Ba$_2$INaO$_6$ (space group I4/mmm), $\mathrm{F_{O}}$, substituted fraction x = 1/18
functional: PBEsol
M$_{tot}$ per cell: 1 μB
largest local spin magnetic moment μ$_{spin}$: 0.150 μB

SrGeV2O8 (space group P-3), neutral Ge-on-V antisite, 36-atom cell
functional: MS2
M$_{tot}$ per cell: 1 μB
largest local spin magnetic moment μ$_{spin}$: 0.512 μB

AlLa$_3$MnS$_7$ (space group P6$_3$), $\mathrm{Y_{La}}$, substituted fraction x = 1/6
functional: r²SCAN+rVV10
remark: not the ground state
M$_{tot}$ per cell: 10 μB
largest local spin magnetic moment μ$_{spin}$: 4.284 μB

AgCNS (space group C2/c), $\mathrm{Bi_{S}}$, substituted fraction x = 1/8
functional: PBEsol
M$_{tot}$ per cell: 1 μB
largest local spin magnetic moment μ$_{spin}$: 0.110 μB

zircon-type GdO$_4$V, $\mathrm{Eu_{Gd}}$, substituted fraction x = 1/6
functional: BEEF-vdW
M$_{tot}$ per cell: 41 μB
largest local spin magnetic moment μ$_{spin}$: 6.759 μB

AlAsIn$_5$N$_5$ (space group P3m1), $\mathrm{Ge_{Al}}$, substituted fraction x = 1/4
functional: r²SCAN
remark: doubtful: the moment doesn't fit the electron count, so bands are partly filled on this k-mesh
M$_{tot}$ per cell: 0.778 μB
largest local spin magnetic moment μ$_{spin}$: 0.137 μB

Al$_3$Mn (space group I4/mmm), $\mathrm{Pb_{Al}}$ (site 1 of 2), substituted fraction x = 1/27
functional: r²SCAN
M$_{tot}$ per cell: 18.96 μB
largest local spin magnetic moment μ$_{spin}$: 2.655 μB

AsGa$_3$NP (space group P3m1), $\mathrm{Si_{As}}$ (site 1 of 2), substituted fraction x = 1/8
functional: HSE06
remark: doubtful
M$_{tot}$ per cell: 0.500 μB
largest local spin magnetic moment μ$_{spin}$: 0.071 μB

wolframite-type GaO$_4$Ta, $\mathrm{Ni_{Ga}}$, 12.5% Ni substitution
functional: r²SCAN
M$_{tot}$ per cell: 3 μB
largest local spin magnetic moment μ$_{spin}$: 2.017 μB

MgO$_2$ (space group Pa$\bar{3}$), $\mathrm{In_{Mg}}$, 25% In substitution
functional: PBEsol
M$_{tot}$ per cell: 1 μB
largest local spin magnetic moment μ$_{spin}$: 0.458 μB

AuF$_5$Mg (space group P$\bar{1}$), neutral $\mathrm{V_{Mg}}$, 28-atom supercell
functional: r²SCAN+D3(BJ)
M$_{tot}$ per cell: 2 μB
largest local spin magnetic moment μ$_{spin}$: 0.470 μB

BrHN$_2$Sr$_4$ (space group R$\bar{3}$m), $\mathrm{S_{N}}$, substituted fraction x = 1/8
functional: optPBE-vdW
remark: doubtful: the moment doesn't fit the electron count, so bands are partly filled on this k-mesh
M$_{tot}$ per cell: 0.524 μB
largest local spin magnetic moment μ$_{spin}$: 0.021 μB

Fe$_4$HfTa (space group F$\bar{4}$3m), neutral $\mathrm{V_{Ta}}$, 24-atom supercell
functional: HSE06
remark: doubtful
M$_{tot}$ per cell: 31.49 μB

tetragonal Ca3AsClBr2 (space group P4/mmm, #123), Ge_As, 1 of 4 replaced
functional: r²SCAN+rVV10
M$_{tot}$ per cell: 1 μB
largest local spin magnetic moment μ$_{spin}$: 0.420 μB

CaIrO$_6$Sr$_3$ (space group R$\bar{3}$c), $\mathrm{F_{O}}$, substituted fraction x = 1/24
functional: r²SCAN+D3(BJ)-ATM
M$_{tot}$ per cell: 3 μB
largest local spin magnetic moment μ$_{spin}$: 0.507 μB

S$_2$Sn (space group I$\bar{4}$2d), $\mathrm{Sb_{Sn}}$, substituted fraction x = 1/10
functional: r²SCAN
M$_{tot}$ per cell: 0.999 μB
largest local spin magnetic moment μ$_{spin}$: 0.137 μB

spinel ZnGa2O4 (space group Fd-3m), Se substituting for Ga, 1 in 8
functional: PBEsol
M$_{tot}$ per cell: 1 μB
largest local spin magnetic moment μ$_{spin}$: 0.336 μB

La$_2$O$_7$ScTa (space group Imma), $\mathrm{Cd_{Sc}}$, substituted fraction x = 1/4
functional: r²SCAN
M$_{tot}$ per cell: 1 μB
largest local spin magnetic moment μ$_{spin}$: 0.276 μB

As$_4$Ga$_6$InP$_3$ (space group R3m), neutral $\mathrm{P_{Ga}}$ (site 4 of 6), 42-atom supercell
functional: SOGGA11
M$_{tot}$ per cell: 0.000 μB
largest local spin magnetic moment μ$_{spin}$: 0.000 μB

M'-LuO$_4$Ta (space group P2/c), $\mathrm{Te_{Lu}}$, substituted fraction x = 1/4
functional: PBEsol
M$_{tot}$ per cell: 0.983 μB
largest local spin magnetic moment μ$_{spin}$: 0.193 μB

CsScMo2O8 (space group P-3m1), Ta substituting for Mo, 1 in 6
functional: AK13
M$_{tot}$ per cell: 1 μB
largest local spin magnetic moment μ$_{spin}$: 0.468 μB

Mn$_3$O$_8$Te (space group P2), neutral $\mathrm{O_{i}}$, 24-atom supercell
functional: HSE06
M$_{tot}$ per cell: 22 μB
largest local spin magnetic moment μ$_{spin}$: 3.509 μB

AlNbO$_6$Sr$_2$ (space group Fm$\bar{3}$m), $\mathrm{Mo_{Al}}$, substituted fraction x = 1/4
functional: TM
M$_{tot}$ per cell: 3 μB
largest local spin magnetic moment μ$_{spin}$: 1.916 μB

FInO$_3$Se (space group P2$_1$/m), $\mathrm{P_{O}}$ (2-fold site), substituted fraction x = 1/12
functional: PBEsol
M$_{tot}$ per cell: 1 μB
largest local spin magnetic moment μ$_{spin}$: 0.429 μB